Calculated properties

La2TiNbGe2 (lanthanum titanium niobium germanide) (space group P-4m2, no. 115), lattice parameters set to Y2TiNbGe2 values
functional: HSE06 hybrid DFT
theoretical band gap: 0.00 eV

KSeO2Br (space group P21/m)
functional: r2SCAN meta-GGA
bulk modulus: 13 GPa

intermetallic NiSn (space group Cmcm, no. 63)
functional: DFT (PBEsol)
theoretical band gap: 0.00 eV

intermetallic Nb3Co2In3 (space group P-62m, no. 189)
functional: DFT-LDA
net magnetic moment: 0.17 μB per atom

Tl2H2I3Br (space group Fmm2, no. 42), +1% biaxial strain parallel to (001), zero out-of-plane strain
functional: HISS
theoretical smallest direct gap: 3.048 eV
energy relative to the unstrained cell: 0.593 meV/atom
mean in-plane stress, positive in tension: 0.276 GPa

TiRhCuSi2 (titanium rhodium copper silicide) (space group I-4m2, no. 119), lattice parameters set to ZrRhCuSi2 values
functional: DFT-LDA
density of states within about 0.2 eV of the Fermi level: 0.606 states/eV per atom

FeIr2 (space group P-3m1)
functional: r2SCAN meta-GGA
net magnetic moment: 1.00 μB per atom

B3N2P (space group R32, no. 155)
functional: r2SCAN+rVV10
volume: 12.5 Å³ per atom

Na2HgBr3Cl (space group Cm)
functional: r2SCAN meta-GGA
volume: 29.9 Å³ per atom

In4Ga2As3PSb2 (space group P1)
functional: DFT (PBEsol)
volume: 27.7 Å³ per atom

YAlN2 (yttrium aluminum nitride) (space group C2/m, no. 12)
functional: DFT (PBEsol)
long-wavelength refractive index (mean over directions): 2.460

ScNbMoGa (space group P4mm), +1% biaxial strain in the (110) plane
functional: DFT (PBEsol)
density of states within about 0.2 eV of the Fermi level: 0.687 states/eV per atom
mean Fermi velocity: 3.151 10⁵ m/s
energy relative to the unstrained cell: 2.189 meV/atom
mean in-plane stress, positive in tension: 1.994 GPa